GaN:Hf (P63mc, [Hf] = 1.2×10²¹ cm⁻³, 2.78% of Ga sites), r2SCAN cell size and shape kept as before doping, periodically spaced neutral dopants, local point group 3m by r2SCAN (remark: not checked against measurements) -> average Hf nearest-neighbor distance 2.026 Å, smallest interatomic separation between Hf and its nearest neighbors (NN) 2.024 Å, longest Hf nearest-neighbor bond length 2.034 Å, displacement of the Hf atom from its ideal lattice site 0.04 Å, average bond length of the replaced host atom before doping 1.948 Å